First-principles data

Q: What does HSE06 hybrid DFT give for an O vacancy near the interface of SiO2 on Si(111) (1.0 Å into the amorphous SiO2 from interface 2, at a site bonded to 2 Si) (remark: one site in one model; one charge is only metastable; not converged with the cell's size; this method missed its lab check)?
A: The energy of the +2/+1 charge transition level above the valence-band maximum of silicon is -0.07 eV, the E_CBM(Si) − ε(+2/+1) is 1.19 eV, the +2/+1 trap level above the valence band edge of amorphous SiO2 is 3.57 eV, the E_c − E(+2/+1), amorphous SiO2 is 3.90 eV, the energy of the +2/0 charge transition level above the valence-band maximum of silicon is -1.10 eV and the E_CBM(Si) − ε(+2/0) is 2.23 eV.

Task: estimate the TASK result for an O vacancy near the interfaces of Hf0.5Zr0.5O2 over SiO2 on Si(001) (1.7 Å into the amorphous SiO2 from interface 3, the second interface of SiO2 with Hf0.5Zr0.5O2, at a site bonded to 2 Si) (remark: one site in one model; one charge is only metastable; not converged with the cell's size; the same calculation in HSE06 missed its lab check).
Answer: energy of the +2/0 charge transition level above the valence-band maximum of silicon -0.18 eV